{"compound": "(11-20)-oriented Al4Co2Rh surface", "space_group": "R-3m, #166", "system": "film 10.2 angstroms in thickness", "method": "HSE12", "mean density of states in a window of roughly ±0.2 eV centred on EF [states/eV per atom]": 0.379}
{"compound": "Al2Cu2Pt", "space_group": "P3m1, #156", "method": "BLYP", "mean density of states in a window of roughly ±0.2 eV centred on EF [states/eV per atom]": 0.321}
{"compound": "GaIr2W", "system": "film, in (110) orientation,, with a thickness of about 10 Å", "method": "DFT (PBEsol)", "mean density of states in a window of roughly ±0.2 eV centred on EF [states/eV per atom]": 0.634}
{"compound": "(10-10)-oriented AgBa2 surface", "space_group": "P-3m1, #164", "system": "film 16.4 angstroms in thickness", "method": "HSE06 hybrid DFT", "mean density of states in a window of roughly ±0.2 eV centred on EF [states/eV per atom]": 0.834}
{"compound": "Co2NiTa", "system": "film, in (0001) orientation,, roughly 12 angstroms thick, using the ordered phase's crystallographic axes", "method": "r2SCAN meta-GGA", "mean density of states in a window of roughly ±0.2 eV centred on EF [states/eV per atom]": 0.593, "DOS spin polarization near EF [%]": -69.34, "maximum spin magnetic moment on a single atom [Bohr magnetons]": 1.169}
{"compound": "(11-20)-oriented CuMgS2 surface", "space_group": "P3m1, #156", "system": "film 7.6 angstroms in thickness", "method": "MGGAC", "mean density of states in a window of roughly ±0.2 eV centred on EF [states/eV per atom]": 0.491}
{"compound": "Ta5Pt", "space_group": "C2/m", "system": "(100) surface, 19.3 Å film", "method": "r2SCAN meta-GGA", "mean density of states in a window of roughly ±0.2 eV centred on EF [states/eV per atom]": 0.819}
{"compound": "Ir2SiZr", "system": "film, in (001) orientation,, approximately 10 Å thick, indexed in the ordered unit cell, with Ru on the outermost Ir sites", "method": "r2SCAN meta-GGA", "mean density of states in a window of roughly ±0.2 eV centred on EF [states/eV per atom]": 0.709}